Computed values

r2SCAN+U run on LiNiP4O12 [Cc] finished: energy above the hull (EAH) = 52 meV/atom, mass per unit volume = 2.83 g cm⁻³
r2SCAN+rVV10 run on KNaCa2Bi2 [P4mm] finished: electron occupation of the 3p subshell per potassium atom = 6.0, occupied K 3p band center relative to the valence band maximum = -14.24 eV, electron occupation of the 6s subshell per bismuth atom = 1.8, occupied Bi 6s band center relative to the valence band maximum = -9.28 eV, electron occupation of the 6p subshell per bismuth atom = 4.8, occupied Bi 6p band center relative to the valence band maximum = -0.65 eV
HSE06 run on KLi2SiF8 [P-1] finished: calculated min. direct gap = 4.41 eV
r2SCAN shifted to the HSE06 gap run on Na2RuTeO6 [R3] finished: calculated onset energy in excess of the band gap Eg = 0.10 eV, energy at which direct absorption first reaches 10 per micrometre = 2.20 eV, α_dir(589 nm) = 0.00 per μm, theoretical maximum power conversion efficiency of a 0.5 μm thick solar cell from direct absorption = 15.5 %